With PBEsol, we obtain for Se substituting for N (Se_N) in Ti2CN [R-3m, No. 166] (14.3% Se substitution) a D(E) averaged from about 0.4 eV below to about 0.4 eV above E_F of 0.338 states/eV per atom.
Calculations on Mn substituting for Ti (Mn_Ti) in MoTiTa2C2 [P3m1, No. 156] (1/4 substitution) with r²SCAN yield a D(E) averaged from about 0.4 eV below to about 0.4 eV above E_F of 0.402 states/eV per atom, a spin polarization near the Fermi level of 6.77 %, a net spin magnetic moment per cell of 1.671 μB and a largest atomic spin magnetic moment of 3.145 μB.
With r²SCAN, we obtain for a neutral Pt monovacancy (V_Pt) in Cu4Pt [Immm, No. 71] (35 atoms/cell) a D(E) averaged from about 0.4 eV below to about 0.4 eV above E_F of 0.336 states/eV per atom.
With PBE, we obtain for W substituting for Ti (W_Ti) in CsCl-type RuTi (12.5% W substitution) (remark: doubtful) a D(E) averaged from about 0.4 eV below to about 0.4 eV above E_F of 0.538 states/eV per atom.
Calculations on L10 ZnPd with SCAN yield a D(E) averaged from about 0.4 eV below to about 0.4 eV above E_F of 0.219 states/eV per atom.
With r²SCAN, we obtain for MgLi11 [P-6m2, No. 187] a D(E) averaged from about 0.4 eV below to about 0.4 eV above E_F of 0.404 states/eV per atom.
Calculations on a neutral Pt-on-Zr antisite defect (Pt_Zr) in PtZrSi2 [Pmn2_1, No. 31] (32 atoms/cell) with PBEsol yield a D(E) averaged from about 0.4 eV below to about 0.4 eV above E_F of 0.360 states/eV per atom.
With PBE, we obtain for Ba substituting for Sr in cubic Laves phase SrPd2 [Fd-3m] (25% Ba) a D(E) averaged from about 0.4 eV below to about 0.4 eV above E_F of 0.410 states/eV per atom.
With PBEsol, we obtain for a neutral Ga monovacancy (V_Ga) (site 3 of 3) in GaInTe2 [Pm, No. 6] (24 atoms/cell) (remark: doubtful) a D(E) averaged from about 0.4 eV below to about 0.4 eV above E_F of 0.349 states/eV per atom.
With LDA, we obtain for Nb substituting for Sn in SnSiGe2 [P3m1] (under +2% of biaxial strain in the (0001) plane, 1 in 9) a D(E) averaged from about 0.4 eV below to about 0.4 eV above E_F of 0.187 states/eV per atom.
With optB88-vdW, we obtain for Pt substituting for Cu (Pt_Cu) in C16 CuAl2 (12.5% Pt substitution) a D(E) averaged from about 0.4 eV below to about 0.4 eV above E_F of 0.363 states/eV per atom.
Calculations on a neutral N interstitial defect (N_i) in TiZrSi2 [Pmn2_1, No. 31] (32 atoms/cell) with r²SCAN yield a D(E) averaged from about 0.4 eV below to about 0.4 eV above E_F of 0.346 states/eV per atom.
Calculations on a neutral Te-on-Ta antisite defect (Te_Ta) in TaZrSe2Te2 [P2/m, No. 10] (24 atoms/cell) with PBEsol yield a D(E) averaged from about 0.4 eV below to about 0.4 eV above E_F of 0.445 states/eV per atom.
With rSCAN, we obtain for a substitutional Hf dopant (Hf_Ti) (11-fold site) in Ti [P6/mmm, No. 191] (11.1% Hf substitution) a D(E) averaged from about 0.4 eV below to about 0.4 eV above E_F of 0.950 states/eV per atom.
With PW91, we obtain for SnMnO3 [R32, No. 155] (remark: not the ground state; doubtful) a D(E) averaged from about 0.4 eV below to about 0.4 eV above E_F of 0.126 states/eV per atom and a spin polarization near the Fermi level of 67.26 %.
Calculations on Zn substituting for Pt (Zn_Pt) in InCuAgPt [Pmmm, No. 47] (12.5% Zn substitution) with vdW-DF-cx yield a D(E) averaged from about 0.4 eV below to about 0.4 eV above E_F of 0.346 states/eV per atom.
Calculations on MoTe2 [P21/m] with PBE+rVV10L yield a D(E) averaged from about 0.4 eV below to about 0.4 eV above E_F of 0.368 states/eV per atom.
Calculations on a neutral Si monovacancy (V_Si) (site 2 of 4) in Si3C2Ge [Pmm2, No. 25] (24 atoms/cell) with PBEsol yield a D(E) averaged from about 0.4 eV below to about 0.4 eV above E_F of 0.186 states/eV per atom.
Calculations on a neutral W monovacancy (V_W) in W4ZrHf [F-43m, No. 216] (24 atoms/cell) with optB88-vdW yield a D(E) averaged from about 0.4 eV below to about 0.4 eV above E_F of 0.751 states/eV per atom.
With vdW-DF-C09, we obtain for In substituting for Au (In_Au) in AuSrSi3 [I4mm, No. 107] (1/5 substitution) a D(E) averaged from about 0.4 eV below to about 0.4 eV above E_F of 0.257 states/eV per atom.
With PBEsol, we obtain for Ge substituting for Si (Ge_Si) in ε-FeSi-type NiSi (6.25% Ge substitution) a D(E) averaged from about 0.4 eV below to about 0.4 eV above E_F of 0.366 states/eV per atom.
With PBE, we obtain for vanadium substituting for Ta in MoCrTaC3 [P3m1, No. 156] (25% V doping, +1% biaxial strain in the (0001) plane) a D(E) averaged from about 0.4 eV below to about 0.4 eV above E_F of 0.518 states/eV per atom, a spin polarization near the Fermi level of 11.65 %, a net spin magnetic moment per cell of 6.075 μB and a largest atomic spin magnetic moment of 1.575 μB.
With PBEsol, we obtain for a substitutional Pb dopant (Pb_Sn) (11-fold site) in Sn [Cmce, No. 64] (12.5% Pb substitution) a D(E) averaged from about 0.4 eV below to about 0.4 eV above E_F of 0.572 states/eV per atom.
Calculations on a neutral S monovacancy (V_S) (site 3 of 4) in PtZr3S4Te4 [Pm, No. 6] (24 atoms/cell) with rev-vdW-DF2 yield a D(E) averaged from about 0.4 eV below to about 0.4 eV above E_F of 0.351 states/eV per atom.